Computed values

Calculations on the (11-20) facet of Cd2SeTe [R3m, no. 160] (thickness t = 6.7 Å) with HSE06@PBE yield a calculated min. direct gap of 2.143 eV. With r²SCAN, we obtain for Cs2PtCl5F [I4mm, no. 107] a mean atomic volume of 29.6 Å³ per atom. With WC, we obtain for Pd5InP [P4/mmm] a density of electronic states g(E) within roughly 0.4 eV on either side of the Fermi level of 0.219 states/eV per atom. With PET-MAD-S 1.6 (machine-learned potential), we obtain for the (11-20) facet of TaVN2 [P-6m2, no. 187] (thickness t = 7.2 Å) a γ_surf of 3.35 J/m2. With LDA, we obtain for a C dopant on a N site (site 6 of 8) in Ge3Si3N8 [Pm, no. 6] (1 in every 16 substituted) a net spin magnetization integrated over the cell of 1 Bohr magnetons and a maximum atom-resolved spin moment of 0.695 Bohr magnetons. With rSCAN, we obtain for Ti substituting for Ca in CaGe2 [P-3m1] (1 in 9) (remark: doubtful: it includes the strain energy of another functional's geometry) a substitutional energy of 1.71 eV. Calculations on a neutral vacant Si site in tetragonal WSi2 (calculated in a cell of 27 atoms) with LDA yield a density of electronic states g(E) within roughly 0.4 eV on either side of the Fermi level of 0.336 states/eV per atom. With r²SCAN, we obtain for the (110) facet of MgZnO2 [P4/mmm, no. 123] (thickness t = 17.0 Å) a ⟨d_NN⟩ of 2.112 Å, a z_max − z_min of the slab's atomic positions of 14.95 Å and a minimum distance between any two atoms of 2.091 Å. With PBEsol, we obtain for the (100) facet of Zn4Se2TeS [I-42m, no. 121] (thickness t = 14.2 Å) a γ_surf of 0.86 J/m2. Calculations on a neutral vacant S site in Al2S3 [R-3c, no. 167] (calculated in a cell of 40 atoms) with PBEsol yield a mean outward NN displacement Δr around the defect of -0.183 Å and a largest host-atom relaxation distance of 0.585 Å. Calculations on neutral interstitial H in TiVI6 [P-31m, no. 162] (24-atom simulation cell, with respect to the elemental phases) with PBE (remark: doubtful: it includes the strain energy of another functional's geometry) yield an energy of formation of 1.07 eV. With WC, we obtain for a 2D slab of Al2TaNbTe8 a density of electronic states g(E) within roughly 0.4 eV on either side of the Fermi level of 0.395 states/eV per atom. Calculations on a La dopant on a Sr site (4-fold site) in Sr5Si2Se [P4/mmm, no. 123] (La doping level: 20%) with WC yield a density of electronic states g(E) within roughly 0.4 eV on either side of the Fermi level of 0.682 states/eV per atom. Calculations on the (11-20) facet of Cs2O [R-3m, no. 166] (thickness t = 10.7 Å) with PBE0@PBE yield an EA of 1.08 eV. In the lab, Cs2O (R-3m) shows an electron affinity of 0.6 eV. With PBE, we obtain for the (010) facet of HfMoP2 [Imm2, no. 44] (thickness t = 6.8 Å) a γ_surf of 2.01 J/m2. With PBEsol, we obtain for La3Si2 [P4/mbm, no. 127] an a of 7.830 Å, a lattice parameter c of 4.367 Å, a ρ of 5.866 g/cm3, a ⟨d_NN⟩ of 2.874 Å and an average distance between La and its 4 nearest neighbours of 3.172 Å. In the lab, La3Si2 (P4/mbm) shows a = 7.87, c = 4.5 Å and a density of 5.633 g/cm³ (X-ray).